DFT results

- Re2SeTe3 (P3m1): LDA (VWN) (remark: doubtful) largest on-site spin moment 0.000 μB
- La₂CoAlO₆ (P4/mmm), +2% biaxial strain in the (100) plane, other dimensions held: rSCAN largest on-site spin moment 1.878 μB
- Ca2NiSi2O7 (P-421m): PBE+U largest on-site spin moment 1.710 μB
- La₂NiAlO₆ (P4/mmm): vdW-DF-C09 (remark: doubtful) largest on-site spin moment 0.206 μB
- K₂Ni₃O₄ (C2/c): PBE+U largest on-site spin moment 1.760 μB
- PbRuO3 (Imma): HSEsol largest on-site spin moment 1.084 μB
- CuZrWO₆ (P4₂nm), -1% biaxial strain in the (110) plane: DFT-PBEsol largest on-site spin moment 0.624 μB, average in-plane stress (σxx + σyy)/2 (tensile > 0) -4.168 GPa
- NiCoIn (P6₃/mmc), at 8 GPa: DFT-PBE (remark: doubtful) largest on-site spin moment 0.606 μB